At the r2SCAN level, the interface between Nb3Pt and AlP (001) shows an interface energy of 0.82 J m-2.
At the r2SCAN with HSE06 band edges level, WC on GaP(110) (remark: this method failed a lab check: a barrier's change between two contacts on one III–V crystal; this method failed a lab check: a barrier's change between two nitrides or other such compounds on Si or Ge) shows a barrier height ΦBn of 0.81 eV and a barrier height ΦBp of 1.42 eV.
At the r2SCAN+rVV10 with HSE06 band edges level, LaSb (100) (Fm-3m)/BeTe (100) (F-43m) (remark: this method failed a lab check: a barrier's change between two metals on one substrate) shows a barrier height ΦBn of 1.52 eV and a barrier height ΦBp of 0.86 eV.
According to r2SCAN, the interface between PdSn4 and GaAs (100) has an interface energy of 0.66 J m-2.
At the r2SCAN with HSE06 band edges level, the interface between Pt3Zn and Ga2AsP (110) (remark: this method failed its lab check) shows a barrier height ΦBn of 1.08 eV and a barrier height ΦBp of 0.73 eV.
At the r2SCAN+rVV10 level, the Hf3AlN (021) (Cmcm)/ZrC (100) (Fm-3m) interface shows a work of separation W_sep of 3.08 J m-2, a shortest film–substrate distance of 2.12 angstrom and a Φ(film) − Φ(substrate) of 0.02 eV.
At the r2SCAN level, ScGa on Si(111) shows an interface energy of 0.36 J m-2.
According to r2SCAN, Ca3W on amorphous ZrO2 (remark: a learned potential made the glass) has a work function Φ of the detached electrode of 2.911 eV.
According to r2SCAN+rVV10, the Ti2O3 (01-12) (R-3c)/BaAu2P4 (001) (Fddd) interface has a shortest film–substrate distance of 2.39 angstrom.
At the r2SCAN+rVV10 with HSE06 band edges level, P4/nmm ZrSiSe(001) on Fm-3m YN(100) (remark: this method failed a lab check: a barrier's change between two metals on one substrate) shows a barrier height ΦBn of 0.72 eV and a barrier height ΦBp of 0.34 eV.
At the r2SCAN+rVV10 level, the Ta2B (001) (I4/mcm)/CsPbBr3 (010) (Pnma) interface shows a shortest film–substrate distance of 2.66 angstrom and a dipole-induced potential shift at the interface of 0.12 eV.
According to r2SCAN+rVV10, the V3Ge (100) (Pm-3n)/NdS (100) (Fm-3m) interface has a work of separation W_sep of 1.85 J m-2, a shortest film–substrate distance of 2.32 angstrom and a Φ(film) − Φ(substrate) of 1.33 eV.
At the r2SCAN+rVV10 level, Fm-3m Co2MnSi(111) on I4/mmm Ca4Sb2O(001) (remark: this method failed a lab check: work of separation) shows a work of separation W_sep of 1.65 J m-2.
According to r2SCAN+rVV10, the CoSi (111) (P213)/ZrGeTe4 (010) (Cmc21) interface (remark: this method failed a lab check: work of separation) has a work of separation W_sep of 1.20 J m-2.
According to r2SCAN+rVV10, I41/amd Sn(110) on P-3m1 SnS2(0001) has a shortest film–substrate distance of 2.82 angstrom and a dipole-induced potential shift at the interface of -0.72 eV.
According to r2SCAN+rVV10, R-3m SrSn2As2(0001) on Pnma BiF3(100) (remark: this method failed a lab check: work of separation) has a work of separation W_sep of 0.37 J m-2.